* SnAlFe₆C₂ [P4/mmm], 33% unlike-species pairs, P4/mmm ordering: DFT (PBEsol) (remark: doubtful) volume 10.5 Å³/atom
* ordered InTe₀.₅Se₀.₂₅S₀.₂₅ [R3m]: PET-OMat-S+D3(BJ) (machine-learned potential) volume 31.3 Å³/atom
* Ba2CuO3 [Immm], +2.4% biaxial strain in the (001) plane: PET-OMat-S (machine-learned potential) volume 18.2 Å³/atom
* ordered CdSn₀.₅Ge₀.₅P₂ [Ama2]: DFT (r2SCAN) volume 24.3 Å³/atom